First-principles data

crystal, space group, system, theory, remark, result
Nb4N3, I4/mmm, "Li migration by the vacancy mechanism, on Nb's site, paired with a vacancy of Nb", DFT (r2SCAN), not checked against measurements; activation energies built on it missed their lab check, "Em in the (001) plane 3.58 eV; upper limit on the migration energy for diffusion in all three dimensions 4.29 eV; maximum saddle-point energy of the dopant-moving jumps, with the lowest dopant–vacancy pair as zero 1.53 eV"
diffusion of the interstitial B along the Σ11 (113)[1-10] symmetric tilt grain boundary in fluorite CoSi2, -, -, DFT (r2SCAN), not checked against measurements, migration energy barrier in the [11̄0] direction 1.48 eV
Ta₂AlC, "P6₃/mmc, #194", "gold diffusing by the vacancy mechanism, replacing aluminum, with an aluminum-site vacancy as its partner", RPBE on r2SCAN geometries, not checked against measurements; activation energies built on it missed their lab check, "Em in the (001) plane 0.61 eV; maximum saddle-point energy of the dopant-moving jumps, with the lowest dopant–vacancy pair as zero 0.44 eV"
TaN, "P6̄m2, #187", "scandium diffusing by the vacancy mechanism, replacing tantalum, with a tantalum-site vacancy as its partner", RPBE on r2SCAN geometries, not checked against measurements; activation energies built on it missed their lab check, "Em in the (001) plane 3.70 eV; upper limit on the migration energy for diffusion in all three dimensions 4.02 eV; maximum saddle-point energy of the dopant-moving jumps, with the lowest dopant–vacancy pair as zero 2.01 eV"
V2AlC, P63/mmc, Ni migration by the interstitial mechanism, optB86b-vdW on r2SCAN geometries, not checked against measurements, "Em in the (001) plane 0.69 eV; upper limit on the migration energy for diffusion in all three dimensions 6.10 eV; formation energy of the highest transition state for Ni migration, referenced to bulk Ni 2.02 eV"
IrSi, "Pnma, #62", "yttrium diffusing by the vacancy mechanism, Ir sublattice, paired with V_Ir, lattice parameters b < a < c", RPBE on r2SCAN geometries, "not checked against measurements; the whole cell distorts, so it may depend on the cell's size; an upper bound; activation energies built on it missed their lab check", "diffusion barrier along [010] 2.22 eV; in-plane (001) migration barrier, upper bound 2.90 eV; upper limit on the migration energy for diffusion in all three dimensions 3.09 eV"
diffusion of the interstitial C along the coincidence interface of Si-terminated CoSi2(111) with bcc Ta(110), -, "coincidence lattice with 5:8 surface cells, θ = 24.7°, ε(Ta) = 0.5%, -1.5%", DFT (r2SCAN), this method missed its lab check; an idealized interface; the defect probably lies lower away from the interface, migration energy barrier in the [1̄01] direction 1.26 eV; migration energy barrier in the [12̄1] direction 1.26 eV
cubic BAs, F-43m, "Hf migration by the interstitial mechanism, path: the lowest for long-range travel, charge +2", DFT (PBEsol), not checked against measurements, "diffusion barrier 2.46 eV; ΔVm (> 0 if the migration barrier rises under compression) 3.0 Å3; strain derivative of the migration barrier for biaxial strain in the (001) plane (tensile positive), minimum over orientations -65 meV/%; biaxial strain sensitivity of the activation energy for migration, (001) plane, tension positive, signed maximum over orientations 13 meV/%; lower limit over orientations of the slope of hopping barrier versus tensile strain, uniaxial loading along [110] -204 meV/%; max. dE_m/dε over orientations (uniaxial stress ∥ [110], tensile ε > 0) 140 meV/%"
AuAl₂, "Fm3̄m, #225", "rhodium diffusing by the vacancy mechanism, replacing aluminum, with an aluminum-site vacancy as its partner", PBEsol on r2SCAN geometries, not checked against measurements; activation energies built on it missed their lab check, "migration barrier in all three dimensions 2.05 eV; maximum saddle-point energy of the dopant-moving jumps, with the lowest dopant–vacancy pair as zero 2.05 eV"
Os, "P6₃/mmc, #194", "calcium diffusing by the vacancy mechanism, replacing osmium, with an osmium-site vacancy as its partner", DFT (r2SCAN), not checked against measurements, "Em in the (001) plane 3.05 eV; upper limit on the migration energy for diffusion in all three dimensions 3.20 eV; maximum saddle-point energy of the dopant-moving jumps, with the lowest dopant–vacancy pair as zero 0.61 eV; solute–vacancy binding energy (positive = attractive) 0.87 eV"
RhAl, Pm-3m, "W migration by the vacancy mechanism, on Al's site, paired with a vacancy of Al", RPBE on r2SCAN geometries, not checked against measurements; activation energies built on it missed their lab check, "migration barrier in all three dimensions 3.23 eV; maximum saddle-point energy of the dopant-moving jumps, with the lowest dopant–vacancy pair as zero 3.23 eV"
diffusion of the O vacancy along the Σ3 (112)[1-10] symmetric tilt grain boundary in rock-salt MgO, -, charge +2, DFT (PBEsol), the same calculation in r2SCAN missed its lab check; no finite-size charge correction, migration energy barrier in the [11̄0] direction 1.37 eV; migration energy barrier in the [111̄] direction 1.39 eV; excess migration barrier over bulk for the easiest direction -0.71 eV